Calculated properties

[DFT (PBE)] Co₆FeMn in P4/mmm, uniaxial strain ε = -2.4% along [110]: net magnetization = 0.68 μB/atom
[DFT (PBE)] Fe₂O₄Pb in Cc: net magnetization = 0.00 μB/atom
[DFT (PBE)] Co₂Fe₃MnNi₂ in Fmmm, (001) biaxial strain, ε = +1%: net magnetization = 2.05 μB/atom
[DFT (PBE)] CaCo2Ag3 in P6/mmm: net magnetization = 0.45 μB/atom
[DFT (PBE)] O₄VW in Cmmm: net magnetization = 0.35 μB/atom
[DFT-LDA] CaMn2Pb2 in I4/mmm, spins alternating (110) planes: net magnetization = 0.00 μB/atom
[optB86b-vdW] LaO₆RbRu₂ in P4/mmm: net magnetization = 0.06 μB/atom
[DFT (PBEsol)] CaTi2Ga2 in P4/nmm, on the lattice of CaTi2Pb2 (remark: doubtful): net magnetization = 0.30 μB/atom
[AM05] O₆RuSr₂Ta in P4/mmm: net magnetization = 0.10 μB/atom
[DFT (r2SCAN)] Mn3GaN in Pm-3m, +0.8% biaxial strain in the (001) plane: net magnetization = 1.70 μB/atom
[DFT (PBE)] Mn2STe in Pm, +1.5% uniaxial strain along [100], other dimensions held: net magnetization = 0.00 μB/atom
[DFT (PBEsol)] FeSb2 in I4/mcm: net magnetization = 0.00 μB/atom
[vdW-DF2] Se₂TeV₂ in R3m: net magnetization = 0.81 μB/atom
[PBE+U] BaGeNiO₄ in P2₁2₁2₁: net magnetization = 0.00 μB/atom
[WC] HfS₄V in I4̄m2, pressurized to 5 GPa: net magnetization = 0.07 μB/atom
[vdW-DF-cx] K2NiF4 in I4/mmm (remark: not the ground state): net magnetization = 0.29 μB/atom
[DFT (r2SCAN)] Tl4TiCrO6 in C2/c: net magnetization = 0.25 μB/atom
[DFT (r2SCAN)] CrO₄V in Pmn2₁, lattice parameters set to CrNbO₄ values: net magnetization = 0.50 μB/atom
[DFT (PBEsol)] HfSe₆VZr, freestanding sheet, biaxial strain ε_∥ = +0.5%: net magnetization = 0.22 μB/atom
[DFT (PBEsol)] Fe₃NiO₆ in R3 (remark: doubtful): net magnetization = 0.20 μB/atom
[LDA+U] Sb2MnFeO6 in R3 (remark: not the ground state): net magnetization = 0.71 μB/atom
[DFT (PBEsol)] L12 Pt3Fe in Pm-3m (remark: not the ground state): net magnetization = 1.08 μB/atom [experimental value: Pt3Fe (disordered, Fm-3m): saturation moment per atom = 1 μB (disordered by plastic deformation, 24.9 at.% Fe)]
[revTPSS] CoNiPt in P3m1: net magnetization = 0.93 μB/atom
[DFT-LDA] NiO in R-3m, -1.5% uniaxial strain along [11-20]: net magnetization = 0.00 μB/atom
[PBE+U] F₁₈Li₆Mn₂V in P321: net magnetization = 0.26 μB/atom
[DFT (PBE)] FeCo2Ni4Au in Pmm2, -2% biaxial strain in the (100) plane: net magnetization = 1.04 μB/atom
[DFT-LDA] HfSe₄V in P2/m: net magnetization = 0.17 μB/atom
[PW91] CuN₂RbSc in P4̄m2: net magnetization = 0.00 μB/atom
[AM05] CoNiO₂ in P2/m, (100) biaxial strain, ε = +2.4%: net magnetization = 0.00 μB/atom
[WC] FeGa₄La₂Ni in Amm2, (001) biaxial strain, ε = +3.6%: net magnetization = 0.27 μB/atom
[DFT-LDA] CoPd in P3̄m1: net magnetization = 0.98 μB/atom [experimental value: CoPd (Fm-3m): saturation moment per atom = 1.16 μB (extrapolated to 0 K and infinite field, magnetic induction)]
[DFT (PBE)] CoFe in R3̄m: net magnetization = 1.88 μB/atom [experimental value: CoFe (CsCl type (B2), Pm-3m): saturation moment per atom = 2.35 μB (atomically ordered)]